| Compound | Symmetry | System | Theory | Remark | Result |
|---|---|---|---|---|---|
| Mn6GaSn | P-6m2, no. 187 | +1.6% strain applied along the [0001] axis | MACE-MPA-0 (machine-learned potential) | - | energy relative to the unstrained cell 1.453 meV/atom; uniaxial stress, positive in tension 2.177 GPa |
| TiNiSi2 | Pmn21, no. 31 | +0.8% (001) biaxial strain | CHGNet 0.3.0 (machine-learned potential) | - | energy relative to the unstrained cell 0.740 meV/atom; mean in-plane stress, positive in tension 0.969 GPa |
| 18H-SiC | - | +2% biaxial (11-20) strain at constant perpendicular cell length | PBEsol | - | energy relative to the unstrained cell 14.28 meV/atom; mean in-plane stress, positive in tension 10.71 GPa |
| Hf2Zr2TiN5 | Immm, no. 71 | -3% (010) biaxial strain | PET-OMat-S (machine-learned potential) | - | energy relative to the unstrained cell 40.21 meV/atom; mean in-plane stress, positive in tension -20.34 GPa |
| Mo4S3Te5 | Cm | -2.25% uniaxial strain along [100] | r2SCAN+rVV10 | - | energy relative to the unstrained cell 1.964 meV/atom; uniaxial stress, positive in tension -1.169 GPa |
| ZrO2 | P42/nmc, no. 137 | +2% uniaxial deformation along [100], cell otherwise fixed | PET-OMAD-S (machine-learned potential) | - | energy relative to the unstrained cell 4.801 meV/atom; uniaxial stress, positive in tension 6.857 GPa |
| GeSc2Se2Te2 | I-4m2, no. 119 | +1.5% biaxial (001) strain at constant perpendicular cell length | PBEsol | - | energy relative to the unstrained cell 5.446 meV/atom; mean in-plane stress, positive in tension 2.252 GPa |
| ScCu2GaO4 | P-3m1, no. 164 | +0.8% strain applied along the [0001] axis | PBE+U | - | energy relative to the unstrained cell 0.751 meV/atom; uniaxial stress, positive in tension 2.625 GPa |
| C3Si2 | R3m | +0.5% biaxial strain in the (0001) plane | MEAM (force field) | - | energy relative to the unstrained cell 0.672 meV/atom; mean in-plane stress, positive in tension 2.454 GPa |
| Pb4SnSe4Te | R3m, no. 160 | -1.5% (0001) biaxial strain | GFN1-xTB (tight binding) | - | energy relative to the unstrained cell 3.052 meV/atom; mean in-plane stress, positive in tension -1.234 GPa |
| HfZr3O8 | Amm2, no. 38 | +1.5% (001) biaxial strain | PBEsol | - | energy relative to the unstrained cell 8.294 meV/atom; mean in-plane stress, positive in tension 8.283 GPa |
| paraelectric hexagonal YMnO3 | P63/mmc, no. 194 | +1% (10-10) biaxial strain | PET-OMat-S (machine-learned potential) | - | energy relative to the unstrained cell 1.873 meV/atom; mean in-plane stress, positive in tension 2.316 GPa |
| W2MoS3Se3 | Cm, no. 8 | -0.8% (001) biaxial strain | PET-OMat-S+D3(BJ) (machine-learned potential) | - | energy relative to the unstrained cell 1.095 meV/atom; mean in-plane stress, positive in tension -1.174 GPa |
| cubic LaAlO3 | Pm-3m, no. 221 | +1% biaxial (001) strain at constant perpendicular cell length | LAK | - | energy relative to the unstrained cell 2.585 meV/atom; mean in-plane stress, positive in tension 4.618 GPa |
| Fe3C | Pnma, no. 62 | -0.8% (001) biaxial strain | PET-OMat-S (machine-learned potential) | - | energy relative to the unstrained cell 1.334 meV/atom; mean in-plane stress, positive in tension -2.831 GPa |
| SnSi3 | R3m, no. 160 | -1.5% strain applied along the [0001] axis | PBEsol | - | energy relative to the unstrained cell 2.359 meV/atom; uniaxial stress, positive in tension -2.155 GPa |
| Sn7Si5 | P3m1, no. 156 | -1.2% strain applied along the [11-20] axis | PBEsol | - | energy relative to the unstrained cell 0.656 meV/atom; uniaxial stress, positive in tension -0.650 GPa |
| Ni2In-type FeNiGe | - | +2.4% biaxial (11-20) strain at constant perpendicular cell length | LDA | doubtful | energy relative to the unstrained cell 16.12 meV/atom; mean in-plane stress, positive in tension 8.920 GPa |
| Sc2InAl2N5 | R-3m | +2% uniaxial strain along [0001], other dimensions held | PBE | - | energy relative to the unstrained cell 5.781 meV/atom; uniaxial stress, positive in tension 8.560 GPa |
| cubic Ag2O | Pn-3m | +1.2% shear strain between [001] and [110] | PBEsol | - | energy relative to the unstrained cell -0.047 meV/atom; shear stress -0.047 GPa |
| WSSe | P-3m1, no. 164 | +1.5% uniaxial deformation along [11-20], cell otherwise fixed | PBE+D3(BJ) | - | energy relative to the unstrained cell 2.833 meV/atom; uniaxial stress, positive in tension 3.246 GPa |
| BiTaSe4 | - | sheet, +0.5% uniaxial strain in its plane, at right angles to a shortest lattice vector | PET-OMat-S (machine-learned potential) | - | energy relative to the unstrained cell 0.138 meV/atom; uniaxial stress, positive in tension 0.212 N/m |
| ScInGa2O6 | R3, no. 146 | -0.75% (0001) biaxial strain | SevenNet-0+D3(BJ) (machine-learned potential) | - | energy relative to the unstrained cell 1.315 meV/atom; mean in-plane stress, positive in tension -2.549 GPa |
| α-ZrSi | Pnma | -0.75% biaxial strain in the (010) plane | PET-OMAD-S (machine-learned potential) | - | energy relative to the unstrained cell 1.614 meV/atom; mean in-plane stress, positive in tension -2.054 GPa |